amorphous In-Zn mixed oxide with a molar In-to-Zn ratio of 5:1, In atom (bonded to 5 O; 2.38 Å from the defect) at an O vacancy (charge +2; the missing O was bonded to 4 In; nearest metals In at 2.4 Å, In at 2.4 Å, In at 2.6 Å, In at 2.7 Å and In at 3.6 Å) by LAK on r2SCAN geometries (remark: such values missed their lab check, which had only other elements; a learned potential made the glass; the sign means little, as η is near 1) -> quadrupole coupling C_Q of ¹¹⁵In 240 MHz
amorphous In-Zn oxide (In:Zn = 2:1), In atom (bonded to 6 O; to 4 O without the defect; 3.90 Å from the defect) at an O vacancy (charge +2; the missing O was bonded to 3 In; nearest metals In at 2.0 Å, In at 2.5 Å, In at 3.4 Å, In at 3.5 Å and In at 3.7 Å) by HSE06 on r2SCAN geometries (remark: such values missed their lab check, which had only other elements; a learned potential made the glass) -> quadrupole coupling C_Q of ¹¹⁵In 267 MHz
amorphous In-Zn mixed oxide with a molar In-to-Zn ratio of 1:2, In atom (bonded to 6 O; 2.87 Å from the defect) at interstitial H (charge -1; as H on metal; nearest metals In at 1.8 Å, Zn at 1.9 Å, Zn at 2.1 Å, In at 2.9 Å and In at 2.9 Å) by LAK on r2SCAN geometries (remark: such values missed their lab check, which had only other elements; a learned potential made the glass; usually not the lowest form at this charge; the sign means little, as η is near 1) -> quadrupole coupling C_Q of ¹¹⁵In 100 MHz
amorphous In-Ga mixed oxide with a molar In-to-Ga ratio of 3:1, In atom (bonded to 6 O; 1.88 Å from the defect) at an O vacancy (charge +2; the missing O was bonded to 3 In and 1 Ga; nearest metals In at 1.9 Å, In at 2.2 Å, Ga at 2.4 Å, In at 2.6 Å and In at 3.3 Å) by r2SCAN (remark: such values missed their lab check, which had only other elements; a learned potential made the glass) -> quadrupole coupling C_Q of ¹¹⁵In 348 MHz, field-gradient asymmetry η 0.88